Within r2SCAN, C on the Si site paired with C on the Si site in 4H-SiC (space group P63mc) (4H polytype, charge +1, C1 symmetry, local vibrational mode: the 5th highest of 5, in a phonon gap) (remark: its lab check passed, but had no case like this) is found to have a harmonic vibrational wavenumber of 675 cm-1 and a harmonic frequency with both ¹²C atoms of the defect replaced by ¹³C of 671 cm-1.
Within optB88-vdW//rev-vdW-DF2, the reaction Al(C2H5)3* + RuF5* → Al(C2H5)3F* + RuF4* on Al/Ru-terminated RuAl(110) (remark: the same calculation in rev-vdW-DF2 missed its lab check; further bonds break past the saddle) is found to have a barrier height from the separately adsorbed reactants of 0.50 eV.
An N atom (in C8H26N4Zr; bonded to 2 C and Zr; one of 2 alike) of reacted Zr(NMe2)4 (turned into C8H26N4Zr (with H2 from the slab, on O)) on hydroxylated anatase TiO2(001), with 4.7 terminal OH per nm² (coverage 0.78 per nm²) was studied in r2SCAN on r2SCAN+rVV10 geometries (remark: the real surface's full reconstruction is left out; other products may be lower), where its initial-state Bader charge of N (no core hole) equals -1.27 e, its N Bader charge (core-hole state, incl. hole charge) equals -1.19 e, its Bader electrons gained by the adsorbate upon core-hole creation (overestimates the charge transfer) equals 0.16 and its max–min spread in initial-state N 1s chemical shifts among like atoms equals 0.14 eV.
Within LAK on r2SCAN geometries, an O atom (bonded to 3 In and 1 Zn; 3.41 Å from the defect) at interstitial H (charge -1; as H on metal; nearest metals Zn at 1.6 Å, In at 2.0 Å, Zn at 2.4 Å, Zn at 2.7 Å and Zn at 3.1 Å) in amorphous indium-zinc oxide (1:1 In:Zn) (remark: such values missed their lab check; a learned potential made the glass; usually not the lowest form at this charge; includes a lasting rearrangement of the glass; the sign means little, as η is near 1) is found to have a C_Q(¹⁷O) of -1.13 MHz.
Within r2SCAN+rVV10//rev-vdW-DF2, SiH2Cl2* → SiHCl2* + H* over RuSi(110) in the CsCl structure type, Ru/Si-terminated, carrying 3.1 PF3/nm² (0.97 nm² cell) (remark: the same calculation in rev-vdW-DF2 missed its lab check on clean surfaces' barriers; it may split as it lands) is found to have an energy barrier for the surface reaction from the adsorbed initial state of 0.23 eV.
As substituting for Si at the coincidence interface of Si-terminated CoSi2(111) with bcc Ta(110) (one solute atom per 1.22 nm², matched at 5:8 surface cells, rotated by 24.7°, Ta strained by 0.5% and -1.5%) was studied in RPBE (remark: the same calculation in r2SCAN missed its lab check; an idealized interface, with no sites tried inside the Ta; the conductor would break within itself first), where its ΔW_sep per solute atom (Rice-Wang), solute on the CoSi2 fracture surface, negative for embrittlement equals -1.13 eV.
The band of the bend of OH bonded to Al (4 modes per cell) at the reacting site before the step O-H* + HfCl4 → O-HfCl3* + HCl on hydroxylated (1-102) surface of α-Al2O3 at OH coverages of 4.1 nm⁻² (terminal) and 4.1 nm⁻² (bridging) (1.2 nm² cell) was studied in rev-vdW-DF2 (remark: not checked against measurements), where its infrared intensity per cell for polarization perpendicular to the surface equals 64 km/mol.
Within r2SCAN+rVV10, a neutral Se atom on Ge's site in Cl/Ge(110) (1.36 nm² cell) (remark: this method missed its lab check; includes the strain of a crowded layer; the dopant has lost some of that site's bonds) is found to have a total-energy difference E_2nd layer − E_6th layer of -0.97 eV.
Within r2SCAN ΔSCF, C on N's site next to Si on B's site in h-BN (space group P63/mmc) (at the measured lattice, charge 0, atom: C with 2 B at 1.47 Å and 1 Si at 1.64 Å, part of the defect) (remark: such values missed their lab check) is found to have a C 1s BE shift referenced to the carbon-on-nitrogen defect with charge -1 of 1.90 eV, an initial-state C 1s binding-energy shift with respect to the C_N defect with charge -1 of 2.01 eV and a final-state component of the C 1s CLS (vs. C_N with q = -1) of -0.11 eV.
Within PBE0-D3(BJ) on r2SCAN+rVV10 geometries, one HCl molecule in GeSe2 in non-crystalline form (remark: not checked against measurements; a learned potential made the glass; in some cells counted from a lower form of the glass) is found to have an incorporation energy at the lowest-energy site (relative to the isolated gas species, negative if bound, median of 5 supercells) of -0.49 eV.
Within rev-vdW-DF2, the reaction Rh(C2H4)2(Cp)* → Rh(C2H4)(Cp)* + C2H4* on Rh(211) precovered with 7.9 NH per nm² (1.78 nm² cell) (remark: this method missed its lab check on clean surfaces' barriers; the layer rearranges into a higher form than its reference, and a lower one may exist; any barrier to entering the layer is left out) is found to have an E_a,app (from the gas-phase reactant) of 0.08 eV.
The band of the antisymmetric deformation of CH3 bonded to C (2 modes per cell) at the reacting site before the step O-Ru(EtCp)* + N2H4 → O-Ru(NHNH2)* + EtCpH (earlier: Ru(EtCp)(dmpd) binds at O-H and loses dmpd as Hdmpd; dmpd = 2,4-dimethylpentadienyl) on α-cristobalite SiO2(101) with 4.9 single silanols per nm² (1.6 nm² cell) was studied in r2SCAN+rVV10 (remark: such values missed their lab check in r2SCAN+rVV10), where its harmonic wave number of the lowest-energy mode in the band equals 1486 cm-1, its highest harmonic normal-mode frequency within the band equals 1499 cm-1, its harmonic frequency ω seen with the IR field perpendicular to the surface plane equals 1488 cm-1 and its harmonic frequency ω as probed by a surface-parallel IR field equals 1499 cm-1.
Within B3LYP-D4/C-PCM, the first transition state in the aqueous cleavage of the Si-N bond of Si(NH2)3-N(SiH3)2 (a cluster model of silicon nitride) by H2O2 (keeping its O-O bond) (3 further explicit waters, etchant at 1 mol/L, associative path; at this point: Si-O forms) is found to have a Si-N bond distance (bond to the leaving group) of 1.726 angstrom, an imag. freq. (abs. value) of 64 cm-1, a forming Si–O bond distance of 2.505 angstrom and an entering group–reaction centre–leaving group angle of 80 deg.
Within DD-RSH-CAM, a Pt atom occupying an Al lattice site in cubic Al3 Ga1 P4 (space group P-43m) (an ordered alloy) is found to have a zero-phonon line energy E_ZPL for capture of a hole by the defect with charge -1 of 1.30 eV, a lattice relaxation energy for hole capture by the -1 charge state of 0.23 eV, an average vibrational quantum for hole capture by a center of charge -1 of 31 meV, a lower limit of the Huang-Rhys parameter for hole capture at q = -1 of 7.3, a classical hole capture barrier from the configuration coordinate diagram (initial charge -1) of 1.25 eV and a PL band maximum ħω_max for radiative capture of a VBM hole in charge state -1 of 1.07 eV.
W migration by the vacancy mechanism in AuAl2 (space group Fm-3m) (on Al's site, paired with a vacancy of Al) was studied in optB86b-vdW on r2SCAN geometries (remark: not checked against measurements; activation energies built on it missed their lab check), where its migration energy for three-dimensional diffusion equals 2.15 eV and its peak energy of the highest impurity–vacancy exchange step, measured from the most strongly bound impurity–vacancy pair equals 2.15 eV.
An ordered alloy with S substituting for 1 of 16 Cu atoms in Cu (space group Fm-3m) (neutral Cu15S cell of symmetry Im-3m, in tension along [110], other stresses relaxed) was studied in r2SCAN, where its true stress σ at a tensile strain of 1% equals 1.15 GPa, its true stress σ at a tensile strain of 2.5% equals 2.45 GPa, its true stress σ at a tensile strain of 5% equals 3.79 GPa, its true stress σ at a tensile strain of 6.2% equals 4.10 GPa, its true stress σ at a tensile strain of 7.5% equals 4.30 GPa and its true stress σ at a tensile strain of 8.8% equals 4.26 GPa.
Within a mean-field microkinetic model on r2SCAN+rVV10//rev-vdW-DF2 (worse than guessing on published processes), three-step thermal ALD of ZrAl3 (ZrF4 pulse, then Al(CH3)3 pulse, then H2 pulse) on Al-terminated D023-ZrAl3(110) (doses: 10 Pa for 2 s then 100 Pa for 10 s then 100 Pa for 10 s, with 5 s purges) (remark: this model missed its lab check; saturation is unsure, as dense layers rebuild the surface; no growth of ZrAl3, with solid C favoured; that may be false, as this functional puts deposition too far uphill; the co-reactant alone keeps depositing its own metal) is found to have a net number of Al atoms deposited per unit area per cycle at 300 °C of 0.12 atoms/nm² and a net number of Zr atoms deposited per unit area per cycle at 300 °C of 0.024 atoms/nm².
Within DD-r2SCAN, La on Zr's site next to interstitial H in HfZrO4 (space group Pc) (an ordered alloy, in its lowest form at each charge) (remark: not checked against measurements) is found to have a lowest principal elastic dipole moment at charge 0 (positive sign: defect expands the lattice) of 17.7 eV, a median of the three elastic dipole tensor eigenvalues for the defect with charge 0 (positive when the crystal tends to expand) of 20.4 eV and a largest eigenvalue of the defect force-dipole tensor at charge 0 (positive when the defect expands the lattice) of 23.0 eV.
the rupture of the silicon-silicon bond of SiH2-SiH2 by the aqueous HF2⁻ anion in the SiH2(SiH2)5 ring used to model amorphous silicon (3 further explicit waters, etchant at 1 mol/L, associative path) was studied in ωB97M-V/SMD//B3LYP-D4 (remark: this method missed its lab check), where its free energy of the pre-reaction complex with respect to the isolated reactants at 25 °C equals 28.3 kJ/mol, its ΔG‡(TS1) relative to separated reactants (Si–F formation + 2 H transfers, 25 °C) equals 70.1 kJ/mol, its G(first intermediate, adduct) − G(separated reactants) at 25 °C equals 57.5 kJ/mol, its G_rel of intermediate 2 after bond scission and attachment of a new group to the center (25 °C, reference: separated reactants) equals 85.2 kJ/mol, its relative free energy of TS3 (2 H transfers, 25 °C, isolated reactants = 0) equals 101.8 kJ/mol and its Gibbs free energy change from the separated reactants to the product complex at 25 °C equals -61.3 kJ/mol.
Within rev-vdW-DF2, the reaction Ti(CH3CH(CH3)O)4* → Ti(CH3CH(CH3)O)3(CH3C(CH3)O)* + H* on Si-terminated C54-TiSi2(111) precovered with 7.7 CH3 per nm² (1.82 nm² cell) (remark: the surface itself rearranges; a lower path may have been missed) is found to have a transition-state C–H bond length for the bond being broken of 2.29 angstrom, an absolute value of the transition-state imaginary frequency, frozen slab of 71 cm-1, a net atomic Bader charges summed over the adsorbate in the transition state of -0.37 e and a zero-point energy contribution to the forward activation barrier of -0.20 eV.
Within a mean-field microkinetic model on optB88-vdW//rev-vdW-DF2 (worse than guessing on published processes), thermal ALD of RhAl on Al/Rh-terminated RhAl(110) from Rh(Me-amd)(CO)2, then Al(C2H5)3 (doses: 10 Pa for 2 s then 100 Pa for 10 s, with 5 s purges, Me-amd: N,N'-dimethylacetamidinate) (remark: this model missed its lab check; growth from the precursor alone may be false; the precursor already loosens a ligand as it lands; the model has no sink for the precursor's carbon, so any that stays limits growth; unlimited, CVD-like growth from an endless supply of gas, with solid C favoured) is found to have a net number of Al atoms deposited per unit area per cycle at 400 °C of 2.1 atoms/nm² and a net number of Rh atoms deposited per unit area per cycle at 400 °C of 2.1 atoms/nm².
the SiHCl3* → SiHCl2* + Cl* step on Ni-terminated δ-Ni2Si(100), indexed with b < a < c, at an Si precoverage of 13.4 nm⁻² (1.05 nm² cell) was studied in rev-vdW-DF2 (remark: this method missed its lab check on clean surfaces' barriers; the surface itself rearranges), where its transition-state energy relative to the separately adsorbed products equals 1.89 eV.
The reaction La-O + HBr → La-Br + H-O of one molecule with one La-O bond in LaAlO3 in non-crystalline form (at one 2.43 Å bond picked as typical, with the attacked La bonded to 8 O, and the leaving O to 4 La at angles of 103°, 105° and 110° to the bond) was studied in r2SCAN+rVV10 (remark: a learned potential made the glass; other bonds change too; the molecule falls apart with no barrier; the attacked bond doesn't fully break; includes a lasting rearrangement of the glass), where its zero-point vibrational energy correction to the reaction energy (isolated molecule and bare glass as reactants) equals 0.18 eV.
An O atom (bonded to 4 In; 3.32 Å from the defect) at interstitial H (charge +1; as a hydroxyl; nearest metals Zn at 2.4 Å, In at 2.6 Å, Zn at 2.8 Å, In at 2.9 Å and In at 2.9 Å) in amorphous indium-zinc oxide (2:1 In:Zn) was studied in r2SCAN (remark: not checked against measurements; a learned potential made the glass; without the cell's charged background, about 0.2 eV higher per unit of positive charge; with the core hole its sign may differ), where its O 1s XPS binding energy shift (initial-state approximation) referenced to the mean of all O sites in the defect-free film equals 0.24 eV and its O 1s binding energy shift in the initial-state approximation, relative to the same atom without the defect equals 0.13 eV.